{"compound": "Al₅W", "space_group": "P6₃22", "system": "interstitial tungsten (Wᵢ)", "method": "RPBE", "remark": "not checked against measurements; its lowest form is W on Al's site plus Al interstitial; may depend on the cell's size", "E_f,eff (300 °C, stoichiometric composition) [eV]": 5.70, "association energy (positive if bound) for W on Al's site and Al interstitial [eV]": 0.27}